Task: estimate the RPBE//rev-vdW-DF2 result for the reaction Ni(CH$_{2}$CHCH$_{2}$)* + O* → Ni* + CH$_{2}$CHCH$_{2}$O* on Ni(111) (remark: only an estimate, as no saddle converged).
Answer: activation energy relative to the separately adsorbed reactants 1.97 eV

Task: estimate the RPBE//rev-vdW-DF2 result for H2O adsorbed on Rh(211) precovered with 1.7 hfac per nm² (1.78 nm² cell, hfac: hexafluoroacetylacetonate) (remark: the same calculation in rev-vdW-DF2 missed its lab check on clean surfaces; the layer rearranges into a lower form than its reference; the search may have missed a lower arrangement of the layer).
Answer: adsorption energy E$_{ads}$ (negative = bound) -0.52 eV

Q: What does RPBE//rev-vdW-DF2 give for SiH$_{3}$CH$_{3}$* → SiH$_{2}$CH$_{3}$* + H* on Ni/Si-terminated NiSi(111) with 1.9 EtCp/nm² preadsorbed (slab cell with a surface area of 1.54 nm²) (remark: any barrier to entering the layer is left out; no saddle was found on the path; the top lies below the separated reactants or products)?
A: The highest energy on the proposed pathway, relative to the vapor-phase reactant is 0.41 eV.

Task: estimate the PBEsol on r²SCAN geometries result for Ir migration by the vacancy mechanism in Ni3Si in Pm-3m (on Ni's site, paired with a vacancy of Ni) (remark: not checked against measurements; activation energies built on it missed their lab check).
Answer: migration energy for three-dimensional diffusion 1.37 eV and E$_{saddle}$,max (solute hops) − E$_{min}$ (solute–vacancy pair) 1.37 eV

Q: What does binary-encounter-Bethe (BEB) theory on G0W0 levels//ωB97X-D3(BJ) give for gaseous GaMePh (name: methyl(phenyl)gallium) (remark: not checked against measurements)?
A: The total electron-impact ionization cross section at 50 eV is 20.2 Å², the total electron-impact ionization cross section at 70 eV is 21.1 Å², the total electron-impact ionization cross section at 100 eV is 20.3 Å², the total electron-impact ionization cross section at 200 eV is 16.1 Å², the total electron-impact ionization cross section at 500 eV is 9.57 Å² and the total electron-impact ionization cross section at 1000 eV is 5.88 Å².

Q: What does hybrid DFT (HSE06) give for Fe on Ga's site next to Sc on Ga's site in wurtzite GaN in P63mc (charge +1, spin 2, about C1 symmetry, nucleus: Sc with 4 N at 2.04 to 2.13 Å, part of the defect, 3.2 Å from the atom with the most spin) (remark: transition-metal guests' couplings missed their lab check)?
A: The smallest-magnitude principal value of the ⁴⁵Sc hyperfine tensor is 0.80 MHz, the scandium-45 principal hyperfine parameter of second-largest magnitude is 2.15 MHz, the eigenvalue of the hyperfine matrix A(⁴⁵Sc) with the largest absolute value is 3.64 MHz and the ⁴⁵Sc hyperfine A$_{iso}$ (core-polarization term) is -0.01 MHz.

Q: What does r²SCAN + T-matrix and Boltzmann transport give for Sr at a substitutional site in Si (defect charge +1, spin moment 1 μ$_{B}$, off-site Sr configuration, scattering by free carriers excluded) (remark: this method missed its lab check on dopants that give free carriers; leaves out scattering by the defect's spin or reorientation; rough, as its spin state depends on the k-points; rough, as an atom is too loosely held to be harmonic)?
A: The defect concentration for a 10% reduction in lattice thermal conductivity at 300 K is 1.8e+18 cm⁻³ and the defect concentration for a 50% reduction in lattice thermal conductivity at 300 K is 2.7e+19 cm⁻³.

Q: What does PBEsol on rescaled r²SCAN geometries give for a free-standing 0.6 nm diameter [110] nanowire of HfN in Fm-3m (8 atoms per repeat, as Hf4N4) (remark: not checked against measurements)?
A: The energy per atom relative to the bulk crystal at 0 K is 1.321 eV per atom and the excess energy per unit nominal surface area at 0 K is 2.82 J m-2.

Q: What does RPBE//rev-vdW-DF2 give for the reaction SiCl4* → SiCl3* + Cl* on Si-terminated PtSi(011) (axes b < a < c) precovered with 3.8 PF3 per nm² (slab cell with a surface area of 1.58 nm²) (remark: the layer has a lower arrangement that the search missed; the barrier may be too high, as the path starts above the reactants' lowest state; the surface itself rearranges; the layer rearranges into a higher form than its reference, and a lower one may exist; it binds differently on the clean surface)?
A: The change in transition-state energy from the clean surface, with both energies relative to the gas is 1.41 eV.

Q: What does LAK on r²SCAN geometries give for an O atom (bonded to 1 In, 2 Ga and 1 Zn at 1.93 to 2.16 Å) in amorphous multicomponent oxide with In, Ga and Zn cations in a mole ratio of 3:2:1 (melt-quench model no. 8, without defects) (remark: such values missed their lab check; a learned potential made the glass)?
A: The ¹⁷O C_Q is 1.00 MHz.

Task: estimate the rev-vdW-DF2 result for the band of the symmetric C-H stretch of CH2 bonded to C and Zn (one mode per cell) at the reacting site after the step ZnEt2 → ZnEt* + Et* on pristine Mo(110) (1.1 nm² per periodic cell) (remark: the product may have lower forms).
Answer: average length of the bonds undergoing the stretching vibration 1.105 angstrom

Task: estimate the hybrid DFT (HSE06) result for a Hg dopant on a Ti site in rutile TiO$_{2}$ in P4$_{2}$/mnm, No. 136 (N↑ − N↓ equivalent to 1 μB at q = -1 and 0 μB at q = -2) (remark: one charge is never the lowest (negative U); depends on the cell's size; such energies were too low in their lab check).
Answer: vertical optical emission energy, conduction band to defect, charge -1 before capture 1.74 eV

Q: What does r²SCAN+rVV10 give for one NH3 molecule in amorphous SiO_x network with stoichiometry x = 1.5 (represented by Si$_{44}$O$_{66}$) (static geometry at the minimum-energy site of one simulation cell, centre 2.47 Å from the closest atom of the guest-free glass, closest contact N···Si = 2.18 Å) (remark: the glass is a bond-switching model)?
A: The 7th highest harmonic frequency of the guest (host atoms fixed) is 630 1/cm, the 8th highest harmonic frequency of the guest (host atoms fixed) is 630 1/cm, the 9th highest harmonic frequency of the guest (host atoms fixed) is 260 1/cm, the 10th highest harmonic frequency of the guest (host atoms fixed) is 210 1/cm, the 11th highest harmonic frequency of the guest (host atoms fixed) is 190 1/cm and the 12th highest harmonic frequency of the guest (host atoms fixed) is 170 1/cm.

Q: What does rev-vdW-DF2 give for gaseous La2(C2H12B2N)6 (C2H12B2N has SMILES [BH3-][N+]([BH3-])(C)C) (from the crystal with space group Pna21, 4 formula units per primitive cell, hypothetical packing copied from the Y analogue)?
A: The dipole moment μ is 0.00 D and the average La-B bond distance is 2.957 angstrom.

Task: estimate the DFT (r2SCAN) result for vacancy-mediated Re diffusion in hexagonal TaN in P$\bar{6}$2m, No. 189 (substituting for Ta, as a complex with a vacant Ta site) (remark: not checked against measurements; may not be converged with the cell's size).
Answer: solute–vacancy binding energy (positive = attractive) 0.75 eV

Q: What does r²SCAN on HSE06 geometries give for a Cr dopant on an Al site in corundum (Al$_{2}$O$_{3}$) (charge -1, spin 2, about C1 symmetry, nucleus: Cr with 6 O at 1.97 to 2.20 Å, part of the defect and with the most spin)?
A: The net spin within the atom's Voronoi cell is 3.611 electrons.

Q: What does HSE06 on r²SCAN geometries give for an O atom (bonded to 1 In and 3 Zn; to 2 In and 2 Zn without the defect; 2.67 Å from the defect) at an O vacancy holding two H (charge 0; as two H on metals; the missing O was bonded to 2 In and 1 Zn; nearest metals Zn at 1.8 Å, In at 1.9 Å, In at 2.4 Å, In at 3.1 Å and Zn at 3.6 Å) in amorphous indium-zinc oxide (1:2 In:Zn) (remark: such values missed their lab check; a learned potential made the glass)?
A: The ¹⁷O C_Q is -2.83 MHz.

Task: estimate the rev-vdW-DF2//r²SCAN+rVV10 result for the reaction N-SiHCl2* + H → N-SiCl2* + H2 (hydrogen abstraction by a radical; following N-H* + SiHCl3 → N-SiHCl2* + HCl; the grafted Si is bonded to one NH of the surface) on β-Si$_{3}$N$_{4}$(0001) (NH$_{2}$: 6.0/nm², NH: 6.0/nm²) (A$_{cell}$ = 1.50 nm²) (remark: not checked against measurements; no saddle was found).
Answer: overall E$_{a}$ (max. rise from any state to a later state, incl. desorption) 0.05 eV

Task: estimate the DFT (r2SCAN) result for a Zn atom (bonded to 4 O; 3.47 Å from the defect) (the lower in shift of 2 such) at an O vacancy (charge 0; the missing O was bonded to 2 Ga and 2 Zn; nearest metals Ga at 1.5 Å, Ga at 1.6 Å, Zn at 2.5 Å, Zn at 2.8 Å and Zn at 3.3 Å) in amorphous In-Ga-Zn oxide (In:Ga:Zn = 1:1:4) (remark: not checked against measurements; a learned potential made the glass; includes a lasting rearrangement of the glass; with the core hole its sign may differ).
Answer: initial-state contribution to the Zn 1s binding energy shift from the average over Zn atoms in the defect-free film -0.19 eV and Zn 1s binding energy shift in the initial-state approximation, relative to the same atom without the defect -0.09 eV

Q: What does PBEsol + non-self-consistent spin-orbit coupling on rescaled r²SCAN geometries give for an isolated 1.75 nm thick (0001) slab of hexagonal TaSi$_{2}$ in P6$_{2}$22, No. 180 (thickness of 8 atomic planes)?
A: The g(E$_{F}$), electronic density of states per atom at the Fermi level is 0.611 states/(eV atom).

Task: estimate the r²SCAN with semicore states result for a Ga atom (bonded to 4 O at 1.82 to 1.87 Å) in amorphous multicomponent oxide with In, Ga and Zn cations in a mole ratio of 2:3:1 (melt-quench model no. 6, without defects) (remark: such values missed their lab check; a learned potential made the glass).
Answer: ⁷¹Ga C_Q 12.8 MHz

Q: What does r²SCAN ΔSCF on r²SCAN+rVV10 geometries give for a C atom (bonded to H and 3 F) of intact adsorbed CHF3 on hydroxylated monoclinic ZrO2(-111), with 4.5 bridging OH per nm² (coverage 0.75 per nm²) (remark: its lab check passed, but had no case like this; less sure, as electrons probably drifted into a level that the hole pulls down)?
A: The C 1s BE (vs. E$_{vac}$ of the adsorbate-free surface, one-point calibration to experiment) is 297.59 eV.

Q: What does DFT-LDA give for AlN, layered hexagonal, buckling suppressed by constraint, cation-site dopants Zn (16.7%) and Zr (16.7%) (-3% biaxial strain relative to the wurtzite phase's (0001) plane, one Al$_{32}$Zn$_{8}$Zr$_{8}$N$_{48}$ SQS cell) (remark: not checked against measurements)?
A: The lattice constant a is 3.104 angstrom and the lattice constant c is 4.917 angstrom.

Q: What does HSE06 on r²SCAN geometries give for hexagonal SiC (4H, P6₃mc) with 1.3×10²¹ Tl atoms/cm³ occupying 2.78% of the C positions (uncharged dopants in a regular array, each on a hexagonal site next to 4 silicon atoms, r2SCAN lattice as before doping, 3m symmetry at the dopant, SOC ignored) (remark: not checked against measurements; another form is close in energy, and other methods may prefer it)?
A: The calculated mean energy of the second-lowest majority-spin in-gap impurity band relative to the VBM is 1.56 eV, the calculated bottom of the second-lowest in-gap impurity band in the majority-spin channel, referenced to the valence band maximum is 1.33 eV, the calculated top of the second-lowest majority-spin impurity band in the gap above the valence band edge is 2.23 eV, the filling fraction of the second-lowest in-gap impurity band in the majority-spin channel is 100 %, the share on Tl of the second-lowest majority-spin impurity band in the gap is 30 % and the neighbor-atom character around Tl of the second-lowest in-gap impurity band in the majority-spin channel is 25 %.